| Crystal | Case | Theory | Length of the shortest bond between Ga and a carboxyl O of the ligand [angstrom] | Longest Ga–O(carboxyl) bond length [angstrom] | Minimum Ga–N_amine distance [angstrom] | Longest bond length from Ga to the ligand's amine N [angstrom] | Distance between gallium and the coordinated water oxygen [angstrom] |
|---|---|---|---|---|---|---|---|
| neutral complex [Ga(C10H13N2O8)(H2O)] in water | octahedral, singlet, ligand bound by 2 amine N and 3 carboxyl O, protonated at carboxyl O; ligand, in any protonation state: ethylenediaminetetraacetate | B3LYP-D4/C-PCM with no outer waters | 1.955 | 1.973 | 2.105 | 2.216 | 1.995 |